Relaxed structures from a DFT study of Mo on Si's site at the Frank partial of interstitial type in Si (Fd-3m)

They can include metastable forms and reference structures, such as a clean host or a free molecule. Learned potentials proposed many of the starting structures, and made any amorphous part.

The defect in the dipole's cell (MoSi623, charge -2), relaxed in r2SCAN with forces of up to 0.13 eV/Å left:
624
Lattice="20.0514 -20.3168 -0.0005 20.2121 20.3168 -0.0013 0 0 15.3992" pbc="T T T"
Si 25.356 -12.402 0.018
Si 18.654 -9.756 0.02
Si 14.124 -9.145 0.009
Si 20.903 -9.012 0.036
Si 14.143 -6.758 0.044
Si 32.242 -3.771 0.006
Si 25.585 6.78 0.027
Si 18.802 9.021 0.034
Si 21.052 9.769 0.013
Si 14.326 12.406 0.02
Si 25.374 -10.06 0.05
Si 27.659 -9.534 0.089
Si 27.659 -7.154 0.095
Si 20.933 -6.66 0.069
Si 29.92 -6.57 0.097
Si 23.214 -5.979 0.083
Si 16.378 -5.89 0.065
Si 29.947 -4.19 0.114
Si 23.27 -3.602 0.114
Si 16.394 -3.513 0.112
Si 25.571 -2.925 0.122
Si 11.802 -2.809 0.12
Si 18.674 -2.736 0.115
Si 21.06 2.748 0.109
Si 28.02 2.852 0.09
Si 23.343 3.522 0.092
Si 16.462 3.603 0.129
Si 23.349 5.905 0.052
Si 16.503 5.98 0.091
Si 9.78 6.554 0.125
Si 18.783 6.669 0.068
Si 12.045 7.135 0.11
Si 12.041 9.515 0.09
Si 14.322 10.061 0.053
Si 25.551 -0.51 0.174
Si 18.727 -0.364 0.176
Mo 30.136 0.251 0.19
Si 21.004 0.375 0.167
Si 14.173 2.892 0.16
Si 9.757 4.158 0.174
Si 27.763 0.294 0.282
Si 14.18 0.472 0.273
Si 11.916 -0.295 0.426
Si 8.284 -1.338 1.478
Si 31.662 1.62 1.472
Si 5.995 -1.137 1.607
Si 33.656 -1.125 1.638
Si 5.939 1.124 1.664
Si 33.849 1.136 1.742
Si 22.056 18.35 1.745
Si 19.721 -19.147 1.77
Si 6.382 -4.765 1.845
Si 8.501 -3.632 1.844
Si 35.779 -1.936 1.754
Si 3.827 1.95 1.753
Si 37.786 1.981 1.758
Si 22.119 16.007 1.841
Si 19.905 19.157 1.767
Si 24.112 -16.067 1.878
Si 17.553 -15.993 1.855
Si 19.749 -15.206 1.868
Si 26.442 -13.259 1.943
Si 13.118 -13.133 1.883
Si 19.753 -12.874 1.906
Si 15.293 -12.189 1.901
Si 21.987 -12.15 1.923
Si 15.291 -9.841 1.932
Si 10.813 -9.558 1.897
Si 17.517 -9 1.949
Si 10.861 -7.184 1.892
Si 33.312 -4.721 1.894
Si 35.61 -4.241 1.881
Si 31.258 3.832 1.884
Si 6.358 4.733 1.902
Si 33.367 4.879 1.865
Si 28.848 7.235 1.89
Si 22.203 9.028 1.939
Si 28.893 9.607 1.895
Si 24.433 9.886 1.918
Si 17.698 12.158 1.919
Si 24.433 12.245 1.887
Si 19.934 12.884 1.899
Si 26.615 13.226 1.868
Si 13.246 13.269 1.945
Si 19.924 15.216 1.86
Si 28.743 -10.45 2.019
Si 22.013 -9.815 1.958
Si 24.288 -9.193 1.978
Si 31 -7.506 2.014
Si 24.315 -6.832 2.007
Si 17.534 -6.642 1.985
Si 26.594 -6.222 2.023
Si 12.982 -6.021 1.973
Si 19.796 -5.875 1.998
Si 12.974 -3.589 2.035
Si 19.834 -3.512 2.033
Si 22.126 -2.789 2.041
Si 15.236 -2.733 2.044
Si 24.52 2.742 2.011
Si 19.902 3.527 2.03
Si 26.783 3.6 1.985
Si 19.929 5.892 1.995
Si 26.743 6.039 1.954
Si 13.113 6.2 2.039
Si 22.194 6.664 1.973
Si 15.393 6.826 2.013
Si 8.695 7.489 2.035
Si 15.41 9.191 1.979
Si 17.686 9.821 1.956
Si 10.959 10.436 2.016
Si 26.645 -3.823 2.055
Si 28.937 -3.25 2.112
Si 22.17 -0.413 2.084
Si 24.456 0.34 2.105
Si 17.583 0.422 2.109
Si 17.61 2.798 2.055
Si 10.793 3.151 2.134
Si 13.075 3.794 2.076
Si 15.314 -0.339 2.169
Si 28.937 -0.855 2.276
Si 10.87 0.714 2.429
Si 30.908 0.132 3.15
Si 8.812 -0.07 3.342
Si 5.012 -1.926 3.555
Si 32.522 -1.558 3.598
Si 7.135 1.592 3.587
Si 20.736 -18.347 3.704
Si 2.853 -1.161 3.662
Si 36.799 -1.142 3.682
Si 2.823 1.152 3.679
Si 36.859 1.173 3.717
Si 34.734 1.973 3.669
Si 18.889 18.356 3.698
Si 20.823 -16.005 3.79
Si 23.041 -15.27 3.807
Si 16.481 -15.211 3.792
Si 23.077 -12.956 3.845
Si 16.442 -12.89 3.825
Si 18.653 -12.091 3.837
Si 11.96 -10.212 3.826
Si 9.71 -6.533 3.807
Si 5.175 -4.214 3.761
Si 9.726 -4.144 3.793
Si 32.246 -3.858 3.817
Si 7.441 3.875 3.824
Si 29.981 4.219 3.806
Si 34.528 4.262 3.785
Si 29.99 6.596 3.814
Si 32.131 7.747 3.808
Si 25.59 9.177 3.847
Si 27.745 10.259 3.82
Si 21.049 12.111 3.827
Si 27.786 12.622 3.801
Si 23.262 12.919 3.809
Si 16.608 12.961 3.844
Si 23.219 15.242 3.771
Si 16.633 15.276 3.805
Si 18.849 16.012 3.784
Si 25.357 -12.401 3.869
Si 25.376 -10.058 3.901
Si 18.658 -9.751 3.872
Si 27.661 -9.531 3.941
Si 14.123 -9.15 3.86
Si 20.906 -9.008 3.887
Si 27.664 -7.151 3.949
Si 14.141 -6.761 3.895
Si 20.934 -6.657 3.92
Si 23.213 -5.974 3.933
Si 16.378 -5.892 3.914
Si 27.944 2.813 3.913
Si 23.348 3.521 3.932
Si 23.347 5.904 3.899
Si 16.503 5.979 3.94
Si 18.784 6.668 3.917
Si 25.582 6.782 3.874
Si 18.802 9.021 3.883
Si 12.041 9.515 3.939
Si 21.052 9.769 3.862
Si 14.323 10.056 3.904
Si 14.33 12.401 3.868
Si 29.936 -6.596 3.97
Si 29.948 -4.216 4.011
Si 23.265 -3.596 3.964
Si 16.395 -3.513 3.961
Si 25.554 -2.896 3.977
Si 11.801 -2.81 3.97
Si 18.676 -2.736 3.962
Si 18.734 -0.364 4.019
Si 21.017 0.374 4.004
Si 21.063 2.747 3.954
Si 14.173 2.89 4.009
Si 16.461 3.603 3.977
Si 9.757 4.157 4.024
Si 9.779 6.553 3.975
Si 12.045 7.134 3.96
Si 25.596 -0.472 4.053
Si 27.888 0.267 4.115
Si 14.179 0.47 4.121
Si 11.915 -0.297 4.275
Si 8.276 -1.339 5.33
Si 31.357 1.359 5.268
Si 5.986 -1.137 5.462
Si 33.697 -1.095 5.548
Si 5.931 1.124 5.519
Si 33.644 1.169 5.503
Si 19.754 -19.15 5.647
Si 35.807 -1.934 5.616
Si 3.816 1.948 5.612
Si 22.057 18.348 5.599
Si 19.906 19.155 5.625
Si 24.11 -16.069 5.73
Si 17.563 -15.991 5.713
Si 19.756 -15.204 5.723
Si 13.083 -13.192 5.731
Si 10.859 -7.185 5.744
Si 6.379 -4.763 5.697
Si 33.321 -4.723 5.746
Si 35.615 -4.239 5.727
Si 8.499 -3.632 5.695
Si 37.83 1.982 5.651
Si 31.204 3.654 5.692
Si 33.313 4.8 5.711
Si 28.845 7.232 5.748
Si 28.889 9.607 5.748
Si 24.43 12.246 5.739
Si 19.935 12.884 5.75
Si 26.613 13.228 5.722
Si 19.927 15.217 5.714
Si 22.122 16.006 5.693
Si 26.441 -13.26 5.793
Si 19.758 -12.872 5.759
Si 15.268 -12.222 5.751
Si 21.991 -12.147 5.774
Si 15.277 -9.865 5.782
Si 22.016 -9.811 5.809
Si 10.812 -9.561 5.75
Si 24.291 -9.187 5.828
Si 17.506 -9.014 5.8
Si 17.527 -6.652 5.836
Si 12.982 -6.024 5.824
Si 19.79 -5.881 5.848
Si 26.764 3.59 5.839
Si 6.356 4.732 5.752
Si 19.928 5.892 5.844
Si 26.738 6.036 5.801
Si 22.193 6.664 5.822
Si 22.202 9.028 5.79
Si 15.412 9.188 5.83
Si 17.688 9.819 5.807
Si 24.43 9.887 5.77
Si 17.7 12.156 5.771
Si 13.25 13.264 5.793
Si 28.744 -10.452 5.87
Si 31.007 -7.522 5.879
Si 24.317 -6.824 5.856
Si 26.597 -6.209 5.874
Si 26.637 -3.801 5.899
Si 12.973 -3.59 5.885
Si 19.827 -3.516 5.883
Si 28.915 -3.164 5.942
Si 22.117 -2.79 5.89
Si 15.236 -2.734 5.893
Si 22.16 -0.412 5.932
Si 24.499 2.739 5.865
Si 17.61 2.798 5.902
Si 19.902 3.526 5.877
Si 13.076 3.792 5.925
Si 13.115 6.197 5.886
Si 15.394 6.824 5.863
Si 8.695 7.487 5.886
Si 10.963 10.422 5.874
Si 15.315 -0.34 6.016
Si 24.437 0.34 5.955
Si 17.584 0.421 5.952
Si 10.795 3.15 5.983
Si 28.845 -0.716 6.18
Si 10.874 0.713 6.276
Si 8.819 -0.07 7.187
Si 30.849 0.1 7.179
Si 5.002 -1.924 7.412
Si 7.144 1.592 7.432
Si 32.51 -1.568 7.479
Si 2.839 -1.163 7.524
Si 2.822 1.15 7.548
Si 36.761 1.175 7.537
Si 34.599 1.94 7.471
Si 20.735 -18.35 7.586
Si 20.824 -16.006 7.646
Si 16.46 -15.229 7.641
Si 5.173 -4.213 7.614
Si 9.727 -4.145 7.643
Si 36.795 -1.139 7.553
Si 29.978 4.162 7.638
Si 34.502 4.237 7.632
Si 23.217 15.244 7.626
Si 18.846 16.015 7.635
Si 18.886 18.36 7.559
Si 23.042 -15.269 7.658
Si 23.077 -12.956 7.697
Si 16.428 -12.906 7.673
Si 25.358 -12.4 7.719
Si 18.641 -12.1 7.686
Si 11.958 -10.226 7.676
Si 18.651 -9.759 7.721
Si 14.118 -9.159 7.71
Si 20.9 -9.013 7.736
Si 14.138 -6.768 7.745
Si 9.709 -6.533 7.658
Si 32.244 -3.865 7.671
Si 7.444 3.876 7.672
Si 23.344 5.905 7.75
Si 29.996 6.557 7.656
Si 25.58 6.778 7.726
Si 32.126 7.727 7.66
Si 18.801 9.021 7.735
Si 25.589 9.175 7.696
Si 21.051 9.769 7.713
Si 27.745 10.256 7.674
Si 21.046 12.112 7.68
Si 14.333 12.403 7.72
Si 27.786 12.62 7.652
Si 23.26 12.921 7.661
Si 16.61 12.963 7.694
Si 16.631 15.279 7.657
Si 25.376 -10.057 7.751
Si 27.661 -9.53 7.79
Si 27.659 -7.148 7.798
Si 20.929 -6.661 7.77
Si 29.923 -6.571 7.806
Si 23.208 -5.976 7.783
Si 16.374 -5.897 7.765
Si 29.935 -4.173 7.84
Si 23.255 -3.599 7.815
Si 16.391 -3.517 7.811
Si 25.541 -2.894 7.831
Si 11.803 -2.81 7.82
Si 18.67 -2.739 7.813
Si 21.055 2.747 7.805
Si 27.91 2.813 7.787
Si 23.337 3.523 7.787
Si 16.464 3.602 7.828
Si 16.503 5.979 7.792
Si 9.781 6.551 7.825
Si 18.784 6.668 7.768
Si 12.049 7.125 7.81
Si 12.046 9.501 7.79
Si 14.325 10.056 7.753
Si 25.536 -0.469 7.921
Si 18.724 -0.366 7.867
Si 21.002 0.373 7.85
Si 14.175 2.891 7.859
Si 9.758 4.156 7.873
Si 27.801 0.285 8.039
Si 14.182 0.471 7.971
Si 11.918 -0.296 8.124
Si 8.287 -1.339 9.176
Si 31.327 1.335 9.25
Si 5.998 -1.137 9.306
Si 33.667 -1.104 9.445
Si 5.95 1.124 9.368
Si 33.617 1.158 9.386
Si 19.676 -19.148 9.495
Si 6.381 -4.763 9.546
Si 8.501 -3.632 9.544
Si 35.783 -1.93 9.485
Si 3.841 1.951 9.459
Si 37.724 1.968 9.502
Si 22.114 16.009 9.545
Si 22.031 18.352 9.461
Si 19.871 19.156 9.498
Si 24.115 -16.066 9.579
Si 17.542 -16.003 9.564
Si 19.741 -15.212 9.572
Si 26.444 -13.26 9.643
Si 13.078 -13.207 9.585
Si 19.747 -12.879 9.608
Si 15.26 -12.23 9.601
Si 21.983 -12.152 9.623
Si 15.274 -9.872 9.633
Si 10.812 -9.569 9.6
Si 17.502 -9.019 9.649
Si 10.859 -7.191 9.592
Si 33.319 -4.723 9.606
Si 35.611 -4.237 9.58
Si 31.183 3.645 9.552
Si 6.36 4.733 9.601
Si 33.3 4.783 9.566
Si 28.855 7.205 9.597
Si 22.202 9.027 9.64
Si 28.894 9.587 9.594
Si 24.431 9.885 9.62
Si 17.696 12.161 9.626
Si 24.431 12.244 9.587
Si 19.931 12.887 9.603
Si 26.613 13.229 9.57
Si 13.249 13.265 9.644
Si 19.919 15.221 9.568
Si 28.744 -10.452 9.718
Si 22.01 -9.817 9.658
Si 24.286 -9.192 9.677
Si 31.006 -7.523 9.709
Si 24.311 -6.829 9.705
Si 17.523 -6.656 9.685
Si 26.591 -6.213 9.724
Si 12.981 -6.027 9.673
Si 19.786 -5.885 9.698
Si 26.631 -3.806 9.747
Si 12.973 -3.592 9.735
Si 19.821 -3.521 9.734
Si 22.109 -2.794 9.743
Si 15.235 -2.735 9.744
Si 24.485 2.741 9.721
Si 19.903 3.526 9.732
Si 26.747 3.597 9.71
Si 19.929 5.891 9.695
Si 26.733 6.037 9.657
Si 13.115 6.197 9.739
Si 22.193 6.663 9.675
Si 15.394 6.827 9.714
Si 8.697 7.487 9.734
Si 15.411 9.194 9.683
Si 17.686 9.822 9.659
Si 10.963 10.422 9.709
Si 28.908 -3.168 9.793
Si 22.128 -0.416 9.784
Si 24.388 0.342 9.813
Si 17.584 0.421 9.805
Si 17.611 2.797 9.755
Si 10.795 3.15 9.833
Si 13.077 3.792 9.776
Si 15.314 -0.34 9.867
Si 28.818 -0.725 10.041
Si 10.877 0.713 10.126
Si 8.822 -0.073 11.039
Si 30.77 0.108 11.174
Si 5.016 -1.926 11.252
Si 7.151 1.592 11.286
Si 20.736 -18.348 11.4
Si 32.46 -1.55 11.382
Si 2.858 -1.161 11.361
Si 2.824 1.152 11.376
Si 36.68 1.171 11.422
Si 34.49 1.907 11.404
Si 18.83 18.365 11.431
Si 20.823 -16.006 11.49
Si 23.041 -15.27 11.506
Si 16.443 -15.239 11.49
Si 23.076 -12.957 11.544
Si 16.419 -12.914 11.524
Si 18.634 -12.106 11.535
Si 11.96 -10.226 11.526
Si 9.71 -6.533 11.506
Si 5.174 -4.214 11.461
Si 9.728 -4.145 11.491
Si 32.242 -3.859 11.527
Si 36.719 -1.144 11.452
Si 7.445 3.877 11.523
Si 29.984 4.148 11.511
Si 34.484 4.215 11.491
Si 30.005 6.545 11.514
Si 32.125 7.728 11.512
Si 25.59 9.177 11.547
Si 27.747 10.255 11.516
Si 21.048 12.111 11.528
Si 27.787 12.619 11.496
Si 23.262 12.919 11.509
Si 16.602 12.971 11.549
Si 23.218 15.242 11.472
Si 16.619 15.288 11.518
Si 18.835 16.018 11.49
Si 25.356 -12.403 11.567
Si 25.374 -10.061 11.599
Si 18.647 -9.764 11.571
Si 27.658 -9.534 11.638
Si 14.118 -9.158 11.56
Si 20.896 -9.017 11.586
Si 27.659 -7.156 11.644
Si 14.139 -6.767 11.595
Si 20.925 -6.666 11.619
Si 29.929 -6.602 11.636
Si 23.204 -5.982 11.633
Si 16.374 -5.896 11.615
Si 27.912 2.796 11.637
Si 23.344 3.524 11.649
Si 23.347 5.907 11.603
Si 16.503 5.979 11.641
Si 18.784 6.668 11.618
Si 25.582 6.783 11.582
Si 18.802 9.02 11.584
Si 12.042 9.514 11.639
Si 21.052 9.769 11.563
Si 14.321 10.065 11.606
Si 14.323 12.414 11.581
Si 29.943 -4.226 11.661
Si 23.251 -3.607 11.664
Si 16.392 -3.516 11.662
Si 25.534 -2.904 11.68
Si 11.802 -2.809 11.67
Si 18.671 -2.738 11.665
Si 18.723 -0.366 11.724
Si 20.999 0.374 11.711
Si 21.06 2.748 11.662
Si 14.175 2.89 11.71
Si 16.462 3.602 11.678
Si 9.76 4.159 11.723
Si 9.781 6.554 11.674
Si 12.047 7.134 11.659
Si 25.497 -0.485 11.753
Si 14.182 0.471 11.822
Si 27.739 0.26 11.872
Si 11.918 -0.296 11.975
Si 8.285 -1.34 13.027
Si 5.996 -1.137 13.155
Si 5.941 1.124 13.212
Si 19.721 -19.149 13.318
Si 33.415 1.149 13.313
Si 3.828 1.95 13.3
Si 37.785 1.977 13.306
Si 22.059 18.347 13.293
Si 19.909 19.156 13.32
Si 24.113 -16.068 13.427
Si 17.551 -15.997 13.405
Si 19.746 -15.207 13.417
Si 13.077 -13.206 13.436
Si 10.813 -9.56 13.446
Si 10.861 -7.185 13.44
Si 6.382 -4.765 13.394
Si 35.591 -4.224 13.437
Si 8.502 -3.634 13.394
Si 35.648 -1.906 13.379
Si 33.483 -1.114 13.435
Si 31.055 1.211 13.426
Si 31.189 3.581 13.414
Si 33.281 4.782 13.413
Si 28.856 7.224 13.439
Si 28.896 9.599 13.438
Si 24.432 12.245 13.437
Si 19.933 12.885 13.449
Si 26.615 13.226 13.418
Si 19.922 15.217 13.413
Si 22.118 16.006 13.391
Si 26.442 -13.26 13.492
Si 19.752 -12.876 13.454
Si 15.257 -12.227 13.451
Si 21.987 -12.15 13.471
Si 15.275 -9.868 13.482
Si 22.013 -9.815 13.507
Si 24.289 -9.191 13.526
Si 17.504 -9.016 13.498
Si 17.525 -6.654 13.535
Si 12.982 -6.022 13.522
Si 19.788 -5.883 13.548
Si 33.297 -4.694 13.482
Si 6.358 4.732 13.451
Si 19.929 5.892 13.545
Si 26.746 6.036 13.505
Si 22.193 6.665 13.525
Si 22.203 9.028 13.49
Si 15.41 9.192 13.53
Si 17.686 9.821 13.506
Si 24.432 9.886 13.47
Si 17.698 12.158 13.471
Si 13.236 13.288 13.505
Si 28.743 -10.452 13.568
Si 30.997 -7.513 13.567
Si 24.317 -6.828 13.552
Si 26.598 -6.213 13.571
Si 26.66 -3.808 13.581
Si 12.974 -3.589 13.584
Si 19.826 -3.519 13.585
Si 28.949 -3.185 13.573
Si 22.117 -2.794 13.595
Si 15.236 -2.733 13.594
Si 22.136 -0.415 13.645
Si 24.511 2.742 13.579
Si 17.609 2.798 13.605
Si 19.901 3.527 13.582
Si 26.787 3.6 13.569
Si 13.076 3.795 13.625
Si 13.114 6.201 13.588
Si 15.393 6.827 13.563
Si 8.695 7.487 13.583
Si 10.959 10.43 13.565
Si 28.931 -0.757 13.718
Si 15.314 -0.339 13.719
Si 24.398 0.344 13.658
Si 17.583 0.422 13.659
Si 10.795 3.151 13.683
Si 10.874 0.714 13.976
Si 8.818 -0.07 14.888
Si 5.014 -1.926 15.103
Si 7.142 1.592 15.132
Si 34.617 1.938 15.149
Si 20.738 -18.347 15.247
Si 2.855 -1.162 15.209
Si 36.796 -1.143 15.237
Si 2.825 1.151 15.225
Si 36.777 1.173 15.216
Si 18.886 18.356 15.244
Si 20.823 -16.005 15.337
Si 16.459 -15.225 15.334
Si 5.176 -4.215 15.31
Si 9.728 -4.146 15.342
Si 32.069 -1.407 15.324
Si 30.028 4.241 15.344
Si 34.504 4.236 15.322
Si 27.789 12.618 15.347
Si 23.219 15.242 15.321
Si 18.842 16.013 15.333
Si 23.041 -15.27 15.354
Si 23.076 -12.957 15.394
Si 16.432 -12.901 15.368
Si 18.644 -12.098 15.383
Si 11.966 -10.205 15.373
Si 9.711 -6.534 15.356
Si 7.443 3.876 15.372
Si 30.012 6.604 15.361
Si 32.136 7.759 15.36
Si 25.593 9.175 15.396
Si 27.749 10.255 15.365
Si 21.048 12.111 15.376
Si 23.262 12.919 15.358
Si 16.605 12.966 15.392
Si 16.623 15.282 15.354
